{"compound": "Ca2SF2", "space_group": "I4/mmm", "method": "GGA-PBEsol", "remark": "doubtful: it relaxed to a cell whose proportions differ from the given one's by over 8%", "bulk modulus [GPa]": 69}